According to HSE06 on r2SCAN geometries, hexagonal aluminum nitride [P63mc] (wurtzite structure, in shear on (10-10) along [0001], other stresses relaxed) (remark: past the first instability in r2SCAN; on a coarse k-mesh that may miss the band edges) has an energy gap Eg at the strain of maximum r2SCAN stress of 4.10 eV.

According to LAK on r2SCAN geometries, a Zn atom (bonded to 5 O; 3.02 Å from the defect) at an O vacancy (charge 0; the missing O was bonded to 3 In and 1 Zn; nearest metals Zn at 1.6 Å, In at 2.0 Å, In at 2.3 Å, In at 2.5 Å and Zn at 3.0 Å) in amorphous form of InGaZnO4 (remark: such values missed their lab check; a learned potential made the glass) has an electric quadrupole interaction constant C_Q(⁶⁷Zn) of 19.8 MHz.

At the transition-state theory on rev-vdW-DF2//r2SCAN+rVV10 level, the reaction HfCp(OMe)3 → HfC8H14O3(H)* (in which the surface's O-H bond parts, with what it took from the surface in brackets; HfCp(OMe)3 = (cyclopentadienyl)trimethoxohafnium) on amorphous Ta2O5 surface with an OH density of 4.7 nm⁻² (1.27 nm² cell, gas at 10 Pa) (remark: this method missed its lab check on sticking probabilities; from a constrained structure, not a true saddle; includes a rearrangement of the surface; one patch of a glass that a learned potential made; the product can fall back, so it assumes a further step that takes 1 s; the slab has a lower form; with estimated vibrations) shows a log10 of the net rate per site in s⁻¹ at 150 °C, for this reaction in the absence of competing ones of 3.1, a log10 of the net rate per site in s⁻¹ at 250 °C, for this reaction in the absence of competing ones of -1.1, a log10 of the net rate per site in s⁻¹ at 350 °C, for this reaction in the absence of competing ones of -4.1 and a log10 of the net rate per site in s⁻¹ at 450 °C, for this reaction in the absence of competing ones of -6.2.

At the ωB97X-D3(BJ) level, gaseous CrOCl2⁺ (doublet, cation of: dichlorooxochromium) shows a Cr–O distance of 1.496 angstrom, a r(Cr-Cl) (center to ligand) of 2.036 angstrom, a Cl-Cr-Cl bond angle of 113 deg and a bond angle ∠(Cl–Cr–O) of 113 deg.